Sc₂C₃N₆ [R-3c, No. 167], Pb substitutional on Sc, 1 in 8 | r²SCAN | net spin magnetic moment per cell: 1 μB | largest local magnetic moment (spin contribution): 0.154 μB
CaV₂O₆ [C2/c, No. 15], (001) face, 11.1 Å film | HISS | calculated band gap: 4.98 eV
WCo₅ [P-62m, No. 189] | PBEsol | magnetization M: 0.61 μB per atom
RhCu4Zn5 [P4/mmm] | PBEsol | bulk modulus: 147 GPa